Computed values

formula & space group & system & theory & remark & result \\
\hline
dissociative electron attachment to gas-phase MnH(CO)₅ yielding H⁻ and Mn(CO)₅ & - & - & B2GP-PLYP-D3(BJ)//ωB97X-D3(BJ) & not checked against measurements & thermochemical threshold energy at 0 K 2.03 eV \\
amorphous InGaZnO$_4$ quenched at 270 K/ps & - & 24 Zn atoms, pristine, quenched model 5 & LAK on r2SCAN geometries & such values missed their lab check; a learned potential made the glass & mean size of the quadrupole coupling C_Q of ⁶⁷Zn (over all) 22.8 MHz; mean size of the quadrupole coupling C_Q of ⁶⁷Zn (over the 21 bonded to 4 O) 22.8 MHz; mean size of the quadrupole coupling C_Q of ⁶⁷Zn (over the 3 bonded to 5 O) 23.3 MHz \\
hydrogen-terminated 4H-SiC(0001) surface with bilayer-high steps & - & band of the C-H stretch of CH bonded to three Si (one mode per cell) at the reacting site before the step H* + H* → H2(g) (at an atom of a step's edge and the lower terrace's nearest (C-H and Si-H); with very narrow terraces), A$_{cell}$ = 2.6 nm² & DFT (PBEsol) & - & mean length of the stretching bonds 1.110 Å \\
gas-phase dissociation Nb(O)Me2⁺ → Nb(O)Me⁺ + CH3 & - & - & ωB97M-V//ωB97X-D3(BJ) & not checked against measurements & dissociation energy at 0 K 2.87 eV \\
gaseous RhF5 & - & name: rhodium pentafluoride & ωB97M-V//ωB97X-D3(BJ) & not checked against measurements; unsure, as CCSD(T) disagrees & vertical ionization energy 13.20 eV \\
CaZnGe & P6$_3$/mmc, #194 & cell and coordinates from the r²SCAN meta-GGA & r2SCAN+SOC + Boltzmann transport with a constant mean free path & the same calculation in r2SCAN missed its lab check; the mean Hall coefficient's sign depends on the scattering that is assumed & ordinary weak-field Hall coefficient at 295 K (negative if electron-like) (field along a) -113 ×10⁻¹⁰ m³/C; ordinary weak-field Hall coefficient at 295 K (negative if electron-like) (field along c) 94.5 ×10⁻¹⁰ m³/C; ordinary weak-field Hall coefficient at 295 K (negative if electron-like) (averaged over directions) -43.5 ×10⁻¹⁰ m³/C \\
ScAl7N8 & Cm & interstitial Ru, an ordered alloy, in the growth that favours it most, with chemical potentials relative to the elements of 0 eV for Ru & r2SCAN with HSE06 band edges & a lower state may be missing; not checked against measurements & formation energy with Fermi level at valence band top (charge +1) 4.01 eV; formation energy with Fermi level at valence band top (charge 0) 7.58 eV \\
isolated Cu atom adsorbed on Ta(110) covered by two pseudomorphic Mo overlayers & - & - & DFT (PBEsol) & the same calculation in r2SCAN+rVV10 missed its lab check on metal adatoms; the added element's arrangement is assumed & adsorption energy from the free atom (negative if bound) -3.670 eV \\
the aqueous equilibrium [Zr(OH)4(H2O)2] + C4H6O6 ⇌ [Zr(C4H3O6)(OH)(H2O)4] + H2O & - & ligand, in any protonation state: L-tartrate & ωB97M-V/SMD//B3LYP-D4 with 12 explicit outer waters & not checked against measurements, and ωB97M-V/SMD's mean absolute error on binding constants is 1.8 log units & log10 of the equilibrium constant at 25 °C 12.1; standard Gibbs energy of reaction at 25 °C -69.3 kJ/mol \\
the Σ3 (77-2)/(1 1 10)[1-10] asymmetric tilt grain boundary in bcc Mo & - & - & r2SCAN + Landauer transport & this method missed its lab check; may not be converged & specific resistance 0.920 fΩ m²; mean electron reflection probability (incident from the (77-2) grain) 51.5 %; mean electron reflection probability (incident from the (1 1 10) grain) 53.8 %; Landauer conductance per area 0.5721 ×10¹⁵ S/m² \\
gas-phase reaction SiBr4 + HF → SiFBr3 + HBr & - & - & transition-state theory on ωB97M-V//PBE0-D3(BJ) & not checked against measurements; the barrier from the reactants' complex may be much higher & log10 of the rate per molecule in s⁻¹ under 100 Pa of the co-reactant (200 °C) -10.0; log10 of the rate per molecule in s⁻¹ under 100 Pa of the co-reactant (300 °C) -7.6; log10 of the rate per molecule in s⁻¹ under 100 Pa of the co-reactant (400 °C) -5.9 \\
ZnO (P63mc) with Ti on 6.25% of the Zn sites (2.6×10²¹ cm⁻³) & - & periodic array of neutral dopants, at the undoped r2SCAN lattice, no spin-orbit coupling & HSE06 on r2SCAN geometries & not checked against measurements & Fermi level above the conduction band edge (undoped host with as many electrons in jellium) 1.854 eV \\
tetragonal (P42/nmc) Hf0.5Zr0.5O2 with Ga on 6.25% of the cation sites and compensating vacancies on 1.56% of the O sites & - & clamped to the polar phase's (001) plane at -1% biaxial strain, in its own lowest orientation, one quasi-random Hf15Zr15Ga2O63 cell & r2SCAN+rVV10 & - & mean Born effective charge of Ga 3.30 e; mean Born effective charge of Hf 5.25 e; mean Born effective charge of Zr 5.37 e; mean Born effective charge of O -2.63 e \\
clean NiAl(110) surface & - & surface Ni atom (bonded to 6 Al and 4 Ni, and to Al of the adsorbate; 0.2 Å below the adsorbate-free surface's top heavy atom) beside intact adsorbed AlMeCl2, surface concentration Γ = 1.08 nm⁻² & RPBE ΔSCF on r2SCAN+rVV10 geometries & its lab check passed, but had no case like this & core-level Ni 2p3/2 binding energy (from the Fermi level, calibrated to one measured line) 853.14 eV; core-level Ni 2p3/2 binding-energy shift (relative to the substrate's own line) 0.27 eV \\
HF-mediated Ga–P bond scission in the GaP model cluster Ga(OH)$_2$(H$_2$O)-PH$_2$ in water & - & explicit solvation by 3 further H2O, 1 mol dm⁻³ etchant, mechanism in which the metal first coordinates the new ligand & ωB97M-V/C-PCM//B3LYP-D4 & this method missed its lab check; the change with temperature is unreliable; the metal has fewer neighbors than in many solids, so may react far more easily than its film; the metal may hold too few waters; ωB97M-V's barriers on metals are below measured ones & log10 of the Eyring rate per bond in s⁻¹ (80 °C, 1 mol/L of etchant) 1.4 \\
free-standing (010) slab of polar orthorhombic (Pca21) HfO$_2$ with 6 cation layers & - & biaxially strained by -3%, bare surfaces, polar axis [001] & r2SCAN+rVV10 & not checked against measurements & in-plane stress along the cell's 4.89 Å edge (of the equally strained bulk crystal, positive if tensile) -13.20 GPa; in-plane stress perpendicular to the cell's 4.89 Å edge (of the equally strained bulk crystal, positive if tensile) -14.33 GPa; in-plane shear stress magnitude along the cell's 4.89 Å edge (of the equally strained bulk crystal) 0.01 GPa; surface stress along the cell's 4.89 Å edge (positive if tensile) 3.95 N/m; surface stress perpendicular to the cell's 4.89 Å edge (positive if tensile) 5.20 N/m; magnitude of the shear surface stress along the cell's 4.89 Å edge 0.01 N/m \\
MoP & P-6m2 & free-standing 0.76 nm diameter [0001] nanowire, 10 atoms per repeat, as Mo5P5 & DFT (r2SCAN) & magnetic here, unlike the bulk, perhaps spuriously; functionals differ widely on its moments; another spin state competes & largest atomic magnetic moment 0.24 μB; lowest atomic magnetic moment (negative if opposed to the largest) -0.01 μB; net sum of the atomic magnetic moments (per 10-atom cell) 0.41 μB \\
periodic stack of TiO$_2$ and ZrO$_2$ (001) layers sharing one rutile lattice & - & 1 and 1 cation planes in turn, stress-free, space group Cmc21, the ideal rutile cell's axes a ≤ b & DFT (PBEsol) & the same calculation in PBEsol on the r2SCAN+rVV10 structure missed its lab check & optical permittivity along a 5.70; optical permittivity along b 5.70; optical permittivity along c 6.06 \\
perovskite CaHfO3 & - & stress-free, space group Pnma, pseudocubic axes a ≤ b ≤ c & DFT (LDA) & the same calculation in r2SCAN+rVV10 missed its lab check & soft-mode frequency along a 86 cm-1; soft-mode frequency along b 186 cm-1; soft-mode frequency along c 186 cm-1; soft-mode share of the ionic permittivity along a 0.29; soft-mode share of the ionic permittivity along b 0.27; soft-mode share of the ionic permittivity along c 0.27 \\
ordered Hf$_{0.5}$Zr$_{0.5}$O$_2$ & Pc, #7 & La atom occupying a Zr lattice site, polar orthorhombic phase, Hf and Zr in alternate (001) planes, charge +2, spin 3/2, about C1 symmetry, nucleus: La with 8 O at 2.29 to 2.91 Å, part of the defect, 4.7 Å from the atom with the most spin & DD-PBE0 on HSE06 geometries & a lower, rearranged state exists; the ground state is unsure; the defect's images may have set the spin's place; the isotropic part lacks core polarization & isotropic ¹³⁹La hyperfine coupling a 43.8 MHz; axial ¹³⁹La hyperfine coupling b (A∥ = a + 2b) 14.1 MHz \\
the reaction Rh(Me-amd)(CO)2(g) + 2 SiH2I2(g) → RhSi(s) + SiI4(g) + CH3CHNCH3(g) + HCN(g) + 2 CO(g) + 5/2 H2(g) & - & Me-amd: N,N'-dimethylacetamidinate & ωB97M-V with measured sublimation enthalpies and rev-vdW-DF2's formation energy of the solid & this method missed its lab check & reaction enthalpy at 298 K -0.28 eV \\
amorphous Ga-Zn-O with Ga:Zn = 1:5 & - & O atom (bonded to 4 Zn at 1.95 to 2.04 Å), pristine, quenched model 2 & r2SCAN with semicore states & such values missed their lab check; a learned potential made the glass & quadrupole coupling C_Q of ¹⁷O 2.75 MHz \\
gaseous MoO2(NMe2)⁻ & - & singlet, anion of: (dimethylamido)dioxomolybdenum & ωB97M-V//ωB97X-D3(BJ) & - & electronic energy of the triplet relative to the singlet 0.32 eV \\
indium arsenide & P6$_3$mc, #186 & 1/3[-1-123](11-22) slip, glide plane in the 1.38 Å interlayer gap & DFT (r2SCAN) & not checked against measurements & unstable stacking fault energy (also relaxed sideways) 1298 mJ/m²; fraction of the slip at the energy's maximum (also relaxed sideways) 0.75 \\